With r²SCAN, we obtain for melt-quenched amorphous 65.1ZnO-14.3In$_2$O$_3$-20.6SnO$_2$ (mol%) (remark: a learned potential made the glass) an ε(0) of 14.8.
With a learned potential, we obtain for melt-quenched amorphous Ge$_{31}$Sb$_{17}$Te$_{45.2}$S$_{6.8}$ a mass density of 5.469 g/cm³, an atom density of 31.94 atoms/nm³ and an average number of nearest neighbors per atom of 3.06.
Calculations on melt-quenched amorphous Sb$_{33}$Ge$_{17}$S$_{50}$ with r²SCAN (remark: a learned potential made the glass) yield an ε(0) of 17.4.
Calculations on melt-quenched amorphous 85.1HfO$_2$-10.3Al$_2$O$_3$-4.6La$_2$O$_3$ (mol%) with r²SCAN (remark: a learned potential made the glass) yield an ε(0) of 18.6.